Calculated properties

LiGeSbO5 (C2/c) by DFT-r2SCAN (remark: has imaginary modes) → most negative phonon frequency -103 cm-1, ω_max 913 cm-1, maximum longitudinal phonon frequency at the Gamma point 913 cm-1
Ba2AlTaS6 (R-3m) by DFT-r2SCAN (remark: has imaginary modes) → most negative phonon frequency -64 cm-1, ω_max 446 cm-1
Sr2MgWO6 (Fm-3m) by DFT-r2SCAN (remark: has imaginary modes) → most negative phonon frequency -113 cm-1, ω_max 873 cm-1
MnNbS5 (P21/m) by r2SCAN+rVV10 (remark: has imaginary modes) → most negative phonon frequency -73 cm-1, ω_max 540 cm-1
MoO3 (Pnma) by DFT-r2SCAN (remark: has imaginary modes) → most negative phonon frequency -30 cm-1, ω_max 1034 cm-1
NaFeZr2F11 (C2/m) by r2SCAN+U (remark: has imaginary modes) → most negative phonon frequency -64 cm-1, ω_max 670 cm-1, maximum longitudinal phonon frequency at the Gamma point 670 cm-1
BaPdCl4 (Pbcn) by r2SCAN+rVV10 (remark: has imaginary modes) → most negative phonon frequency -12 cm-1, ω_max 339 cm-1, maximum longitudinal phonon frequency at the Gamma point 339 cm-1
CaAu2F12 (P-4m2) by r2SCAN+rVV10 (remark: has imaginary modes) → most negative phonon frequency -47 cm-1, ω_max 685 cm-1, maximum longitudinal phonon frequency at the Gamma point 685 cm-1
ordered K2.5Na0.5S2O6Cl (P4/mnc) by DFT-r2SCAN (remark: has imaginary modes) → most negative phonon frequency -49 cm-1, ω_max 1275 cm-1
EuSO4 (Pnma) by DFT-r2SCAN (remark: has imaginary modes) → most negative phonon frequency -18 cm-1, ω_max 1251 cm-1, maximum longitudinal phonon frequency at the Gamma point 1251 cm-1
TiGe2F8 (C2/m) by r2SCAN+U+rVV10 (remark: has imaginary modes) → most negative phonon frequency -104 cm-1, ω_max 669 cm-1, maximum longitudinal phonon frequency at the Gamma point 669 cm-1
CsCu2Cl3 (Cmcm) by r2SCAN+rVV10 (remark: has imaginary modes) → most negative phonon frequency -32 cm-1, ω_max 290 cm-1, maximum longitudinal phonon frequency at the Gamma point 290 cm-1